Simulation summary

## capacitor stack at 0 V (film: wurtzite Al0.67Sc0.33N (0001), both electrodes: Ru (0001)), 8 cation planes thick, ordered alloy with zigzag chains of the rarer cation, hcp Ru strained to fit the film, abrupt single-domain model, with 1 N added for each outermost cation at its top interface, polarized away from the top interface
PBEsol on r2SCAN+rVV10 geometries results
remark: the same calculation in HSE06 missed its lab check
conduction-band offset from the electrode Fermi level (P away from the interface): 2.07 eV
Φn (P pointing toward the interface): 1.29 eV
Φp (P pointing away from the interface): 0.54 eV
p-type Schottky barrier with polarisation pointing towards the interface: 1.32 eV

## a shorted capacitor of polar (Pca21) Hf0.5Zr0.5O2 (001) between O-ended RuO2(100) electrodes, 8 cation planes thick, ordered alloy, rutile RuO2 strained to fit the film, abrupt single-domain model, polarization counted from cubic fluorite, with 1/2 O added and 1/2 H added for each outermost cation at its top interface, polarized away from the top interface
RPBE on r2SCAN+rVV10 geometries results
remark: the same calculation in HSE06 missed its lab check; sensitive to spin; the film became distorted at an interface
conduction-band offset from the electrode Fermi level (P away from the interface): 3.46 eV
Φn (P pointing toward the interface): 1.95 eV
Φp (P pointing away from the interface): 0.70 eV
p-type Schottky barrier with polarisation pointing towards the interface: 2.21 eV